In$_2$P$_4$Pb$_3$Zn$_2$ (P$\bar{3}$m1) by r2SCAN -> density of states within about 0.4 eV of the Fermi level 0.254 states/eV per atom
As$_4$Nb$_2$Si$_4$TaW (I4mm), in the unit cell of TaWNb$_2$Si$_4$P$_4$ by r2SCAN -> density of states within about 0.4 eV of the Fermi level 0.235 states/eV per atom, shear modulus (Hill average) 137.8 GPa, Young's modulus (Hill average) 343.7 GPa, elastic constant C11 454.6 GPa, elastic constant C12 77.39 GPa, elastic constant C13 131.3 GPa
Al$_4$Fe (I4/m) by r2SCAN (remark: without LO-TO splitting) -> highest zone-center phonon frequency 417 cm-1
AgCuIr$_8$ (P4/m) by MACE-MPA-0 (machine-learned potential) -> volume 14.3 Å³/atom
CuO$_3$Sm (Pm$\bar{3}$m) by TM -> formation energy -1.91 eV/atom
Mg2ZnHgSe4 (Cm), +1% uniaxial strain along [100] by BEEF-vdW -> calculated smallest direct gap 0.959 eV
ThMn12-type Fe$_{12}$La by SOGGA (remark: doubtful: it includes the strain energy of another functional's geometry) -> formation energy 0.14 eV/atom
Cs$_2$F$_6$Re (P$\bar{3}$m1) by SevenNet-0+D3(BJ) (machine-learned potential) -> formation energy -2.50 eV/atom
Fe$_5$Mn$_2$Pd (Imm2) by HSE06 (remark: not the ground state) -> calculated band gap 0.00 eV
IrO$_6$RhSr (P$\bar{3}$1m) by r2SCAN -> density of states within about 0.4 eV of the Fermi level 0.640 states/eV per atom, spin polarisation near the Fermi level 7.26 %, largest spin moment on one atom 0.508 μB
As$_2$BaO$_8$Ti (P$\bar{3}$) by optB86b-vdW -> calculated band gap 2.65 eV
AlMo$_5$ (Cmmm), +0.75% isotropic strain within the (010) plane by r2SCAN -> lattice constant a 4.461 Å, lattice constant b 9.332 Å, lattice constant c 4.492 Å, density 9.000 g/cm³, mean distance to the nearest neighbour 2.685 Å, shortest distance from Mo to its first shell of neighbours 2.637 Å
Ba$_2$O$_6$PbTi (Fm$\bar{3}$m), +3% biaxial strain in (001), no Poisson relaxation by PBEsol (remark: without LO-TO splitting) -> highest zone-center phonon frequency 666 cm-1
anticotunnite Li$_2$O, +3% isotropic strain within the (100) plane by HSE06 -> mean electron effective mass 0.74 m_e
CN$_2$Zn (P6$_3$/mmc) by r2SCAN (remark: doubtful) -> mean electron effective mass 0.49 m_e
CaFeOTe (P2$_1$/m), -1% isotropic strain within the (001) plane by HSE06 -> largest spin moment on one atom 3.528 μB
Ge$_2$Ta$_2$W (P4/mbm) by HSE06 -> elastic constant C33 296.1 GPa, elastic constant C44 142.1 GPa, Poisson's ratio (Hill average) 0.283, longitudinal speed of sound in a polycrystal 5.106 km/s, transverse speed of sound in a polycrystal 2.810 km/s, elastic Debye temperature 370.1 K
Cr$_3$CuPt$_4$ (P4/mmm) by PBEsol (remark: not the ground state; doubtful: a reported test of magnetic order or of stability may not show what is said of it) -> net magnetic moment 0.17 μB/atom
AsAuO$_4$ (C2/c) by SevenNet-l3i5 (machine-learned potential) -> formation energy -0.71 eV/atom
Kr (Fm-3m) by rVV10 -> volume 42.0 Å³/atom
ordered MgSe$_{0.1}$S$_{0.1}$Te$_{0.8}$ (C222) by PBEsol -> mean electron effective mass 0.20 m_e
CaFH (P4$_2$22) by PBEsol -> median energy of the optical transitions 8.259 eV, energy relative to the F-43m order -8.131 meV/atom
Ag3PSe4 (P-43m) by PET-MAD-S 1.6 (machine-learned potential) -> longitudinal speed of sound in a polycrystal 3.453 km/s, transverse speed of sound in a polycrystal 1.476 km/s, elastic Debye temperature 169.1 K
GeSeTe (Immm) by rVV10 -> bulk modulus 29 GPa